Computed values

| Compound | Space group | System | Theory | E_vac − E_CBM [eV] |
|---|---|---|---|---|
| ordered Ge0.25Si0.75(100) surface | Pmmn | 9.7 Å layer with hydrogen surface passivation | HSE | 3.3 |
| AsHgP(11-20) surface | R3m | d_slab = 5.2 Å | HSE | 3.7 |